Formula  Space group  System  Theory  Remark  r2SCAN+U Boltzmann-transport lattice thermal conductivity κ_lat at room temperature, averaged over x, y and z, with the mass of one element artificially changed [W/(m·K)]  Maximum directional κ_lat at room temperature from the phonon BTE with r²SCAN+U force constants and an artificial mass for one element [W/(m·K)]  Minimum over directions of the lattice thermal conductivity κl at room temperature from r2SCAN+U Boltzmann transport with mass substitution on one element [W/(m·K)]  Lattice thermal conductivity anisotropy ratio κ_max/κ_min at room temperature (BTE, r2SCAN+U, one element's mass changed)  Directionally averaged lattice thermal conductivity of the isotopically pure crystal at room temperature from the Boltzmann transport equation using r²SCAN+U, with an altered atomic mass for one element [W/(m·K)]  κL along a at room temperature (r2SCAN+U BTE, one element's mass changed) [W/(m·K)]
Mg4O5V  R-3m, rhombohedral  temperature: 300, mass of: Mg, mass: 40.1  Boltzmann equation in r2SCAN+U, with Mg's mass set to 40.1  without scattering by spins  22.85  23.61  21.34  1.11  23.99  23.61